At the DFT (PBE) level, MgZn4S4Se [R3m] (+3% uniaxial strain along [0001]) shows a mean transverse strain of -0.689 %.